Simulation summary

Formula  Symmetry  Functional  Lattice constant a [Å]  Lattice constant b [Å]  Lattice constant c [Å]
Rb2ZnPo2  #72  r²SCAN  7.714  14.96  7.268